DFT results

Task: estimate the MACE-MPA-0 (machine-learned potential) result for Fe9PtPd2 (space group P4/mmm, no. 123) ((001) plane strained biaxially by -1%).
Answer: strain-induced change in total energy 0.602 meV per atom and mean in-plane normal stress in the tension-positive convention -0.845 GPa

Q: What does SevenNet-0 (machine-learned potential) give for Tl3NbSe4 (space group I-43m, no. 217) ((110) plane strained biaxially by +2%)?
A: The strain-induced change in total energy is 0.460 meV per atom and the mean in-plane normal stress in the tension-positive convention is 0.128 GPa.

Q: What does PET-OMat-S (machine-learned potential) give for FeCo6 (space group R-3m, no. 166) ((0001) plane strained biaxially by +1.5%)?
A: The strain-induced change in total energy is 5.776 meV per atom and the mean in-plane normal stress in the tension-positive convention is 5.422 GPa.

Q: What does r²SCAN give for Hf2SnSiO8 (space group I-4m2) (-1.5% biaxial strain in the (110) plane)?
A: The strain-induced change in total energy is 5.586 meV per atom and the mean in-plane normal stress in the tension-positive convention is -4.838 GPa.